Formula; Space group; Case; Functional; Theoretical band-gap energy [eV]
AuMg5; R32; (10-10) surface, 7.7 Å film; PBE; 0.00